Crystal	Symmetry	System	Functional	Remark	Result
PuNI	P4/nmm	-	r²SCAN+rVV10	-	n(Pu 6d) per atom summed over filled states 1.6; occupied Pu 6d band centre relative to the VBM -3.61 eV; n(Pu 5f) per atom summed over filled states 5.0; occupied Pu 5f band centre relative to the VBM -1.69 eV; n(N 2p) per atom summed over filled states 3.7; occupied N 2p band centre relative to the VBM -3.14 eV
SrBa₂Te₃	P3̄m1	-	HSE06 + spin-orbit coupling	-	ni at 900 K 2.7e+14 per cm³
RbTeF6	R-3m	-	r2SCAN meta-GGA	-	ab-plane hole mass 21 m_0
GeAsS	Pnna	-	r²SCAN+rVV10 and r²SCAN	-	hole-polaron mass m_pol 0.73 m_0
Co₁₂Fe₅Y₂	R3̄m	-	r²SCAN + spin-orbit coupling	-	μ_orb of Y (spins ∥ c) -0.024 μ_B; Y orbital moment for magnetization along the a axis -0.021 μ_B
In₃PO₄	P6₃	-	r2SCAN meta-GGA	-	1D u_rms(In) at 298 K 0.144 angstrom; 1D u_rms(P) at 298 K 0.104 angstrom; 1D u_rms(O) at 298 K 0.134 angstrom
ZrO2	P42/nmc	Cl migration by the interstitial mechanism, tetragonal, charge -1	HSE06 hybrid DFT	The r2SCAN search in the smaller supercell gave a path whose top lies 0.7 eV above this path's highest saddle in that same cell; With this defect the whole of the smaller supercell can distort from the tetragonal structure, and fall in r2SCAN by 1.8 eV	2D migration barrier in the (0 0 1) plane 1.04 eV
Y2Co3Ga	P63/mmc	-	r2SCAN meta-GGA	-	stiffness constant D in the magnon dispersion E = Dq² 609 meV Å²; A_exch 9.7 pJ/m
In₂Ca₃As₄	Pnnm	-	HSE06 + spin-orbit coupling	-	Seebeck coefficient along b at zero doping and T = 900 K -141 uV/K
RuCo₃Hf₂	R3̄m	-	r²SCAN + spin-orbit coupling	-	MCA constant 0.52 MJ/m³; anisotropy energy E_ani 0.094 meV per magnetic atom; μ₀H_a 2.3 T; κ (magnetic hardness) 1.44; theoretical maximum energy product 63 kJ/m³
CuLuSrS₃	Cmcm	positive charge carriers (holes)	HSE06 + spin-orbit coupling	-	thermopower at 300 K for a doping level of 1e+18 cm⁻³ 534 uV/K; thermopower at 300 K for a doping level of 1e+19 cm⁻³ 340 uV/K; thermopower at 300 K for a doping level of 1e+20 cm⁻³ 167 uV/K; thermopower at 300 K for a doping level of 1e+21 cm⁻³ 60 uV/K
ZnAuY₃	Cmcm	197Au Mössbauer spectroscopy	r2SCAN meta-GGA	-	QS(Au) 0.20 mm/s; Vzz(Au) 1.80 ×10²¹ V/m²; Au quadrupolar asymmetry parameter ηQ 0.54